First-principles data

Within r²SCAN, a neutral F interstitial in ZnCdGaAl3O8 (R3m) (28-atom cell, from the pure elements) is found to have a formation energy of 1.34 eV. The (010) surface of Ta2WCN2 (Amm2) (9.2 Å film) was studied in PBEsol, where its work function equals 4.51 eV. The Ni_Ti⁰ defect in TiNi5 (No. 216) (Ni-rich limit, 24-atom supercell) was studied in r²SCAN, where its formation energy equals 2.04 eV. The (010) surface plane of ordered In0.2Ga0.4Al0.4As (No. 8) (8.2 Å thin film) was studied in LDA, where its ionization potential equals 5.19 eV. ZnHfO3 (R3c) was studied in PBE, where its static dielectric constant equals 35.1. Within r²SCAN, the (010) surface plane of TiTaGe2 (No. 38) (4.5 Å thin film) is found to have a work function of 3.52 eV. Within PBEsol, the (11-20) surface plane of ordered In0.75Al0.25N (No. 156) (5.1 Å thin film) is found to have an ionization potential of 5.18 eV. The (111) surface of NbCd3 (Pm-3m) (9.8 Å film) was studied in PBEsol, where its surface energy equals 1.50 J/m2. The Se_S⁰ defect (next to 2 Bi and 4 Sc) in a sheet of ScBiSSeTe (calculated in a cell of 20 atoms) was studied in LDA, where its height between the outermost atoms equals 6.736 Å, its mean outward shift of the defect site's first shell of neighbours equals 0.051 Å and its largest shift of a host atom equals 0.086 Å. Within PBE, the (010) surface plane of ordered AlP0.2As0.6Sb0.2 (No. 44) (4.1 Å thin film) is found to have an electron affinity of 3.66 eV. Within r²SCAN, the (11-20) surface plane of ordered In0.5Ga0.25Al0.25P (No. 156) (10.1 Å thin film) is found to have an ionization potential of 5.62 eV. Within PBEsol, the Pb_Sb defect (next to 3 Sb and 3 Te) in Ge2BiSb3Te8 (No. 1) (1 in every 6 substituted) is found to have a lattice constant a of 4.227 Å, a lattice constant b of 7.351 Å, a lattice constant c of 13.57 Å, a mean distance from the doped site to its 6 nearest neighbours of 3.171 Å and a change in volume per atom of 1.026 %. Within r²SCAN, the Zn_In defect in Ir3In (No. 221) (1 in every 8 substituted) is found to have a substitution energy of -0.06 eV. A neutral Ga-on-Al antisite (site 2 of 3) in GaAlN2 (P3m1) (48-atom cell) was studied in HSE06@PBE, where its calculated widest gap near the Fermi level equals 3.807 eV and its calculated gap between filled and empty levels equals 3.807 eV. In2ScAlN4 (P2/m) was studied in revPBE, where its electron effective mass equals 0.14 m_e. ordered W0.5Mo0.5 (No. 74) was studied in PBEsol, where its lattice constant a equals 3.138 Å, its lattice constant b equals 4.443 Å, its lattice constant c equals 8.892 Å, its density equals 14.99 g/cm³, its mean distance to the nearest neighbour equals 2.720 Å and its shortest distance between two atoms equals 2.720 Å. The (001) surface plane of YTaO4 (No. 4) (10.6 Å thin film) was studied in PBEsol, where its electron affinity equals 1.03 eV. Na4Li2ZnGa2 (Cm) was studied in AM05 (remark: doubtful: it includes the strain energy of another functional's geometry), where its energy of mixing from Na6ZnGa2 and Li6ZnGa2 in the C2/m structure equals 37.35 meV/atom. Within PBEsol, the O_F defect (site 3 of 3) in ordered Cd0.25Mg0.75F2 (No. 12) (12.5% O doping) is found to have a calculated widest gap near the Fermi level of 3.443 eV and a calculated gap between filled and empty levels of 0.766 eV. MoTi3S8 (No. 65) was studied in PET-OMat-S (machine-learned potential), where its volume equals 19.5 Å³/atom. The (110) surface plane of MgAg2Al (No. 225) (4.6 Å thin film) was studied in PBEsol, where its density of states within about 0.2 eV of the Fermi level equals 0.299 states/eV per atom. The (100) surface plane of CoCuSi2 (No. 31) (12.0 Å thin film) was studied in PW91, where its work function equals 4.53 eV. A free-standing 2D crystal of YCI (No. 12) (2 monolayers) was studied in LDA, where its density of states within about 0.2 eV of the Fermi level equals 0.268 states/eV per atom. The v_Te⁰ defect in Cs3TeF (No. 221) (calculated in a cell of 35 atoms) was studied in HSEsol, where its calculated widest gap near the Fermi level equals 1.872 eV and its calculated gap between filled and empty levels equals 0.938 eV. ordered Cd0.5Mg0.5S0.5Se0.5 (No. 160) was studied in PBE, where its lattice constant a equals 4.221 Å and its lattice constant c equals 20.56 Å. Within PBE, the (001) surface plane of brezinaite (Cr3S4) (No. 12) (10.8 Å thin film) is found to have a surface energy of 1.22 J/m2. Within PBE+rVV10L, the (001) surface plane of Nb3Mo4 (No. 12) (14.2 Å thin film) is found to have a density of states within about 0.2 eV of the Fermi level of 0.791 states/eV per atom. Within MACE-MPA-0+D3(BJ) (machine-learned potential), ordered Mg0.375Cd0.125Zn0.5O (No. 156) is found to have an elastic constant C44 of 33.25 GPa, a highest zone-centre vibration of the computed cell of 560.8 cm⁻¹, an energy of mixing from CdZnO2 and MgZnO2 in the P3m1 structure of 1.157 meV/atom, a Poisson's ratio (Hill average) of 0.369, a longitudinal speed of sound in a polycrystal of 6.019 km/s and a transverse speed of sound in a polycrystal of 2.746 km/s. The Ga_Al⁰ defect (next to 2 As and 2 Sb) in ordered Ga0.6Al0.4As0.2Sb0.8 (No. 44) (relative to the pure elements, supercell of 50 atoms) was studied in LDA, where its formation energy equals 0.22 eV. AlInGa2Sb4 (P-42m) was studied in PBEsol, where its longitudinal speed of sound in a polycrystal equals 3.968 km/s, its transverse speed of sound in a polycrystal equals 2.211 km/s and its elastic Debye temperature equals 235.4 K. Within PBEsol, a slab model of the (001) surface of MnO (ca. 11 Å thick) (remark: not the ground state) is found to have a density of states within about 0.2 eV of the Fermi level of 0.431 states/eV per atom, a spin polarisation near the Fermi level of 23.95 % and a largest spin moment on one atom of 4.286 μB. Within r²SCAN, the Sn_Ge⁰ defect (site 2 of 5) in SnGe5 (No. 156) (calculated in a cell of 24 atoms) is found to have a density of states within about 0.4 eV of the Fermi level of 0.051 states/eV per atom.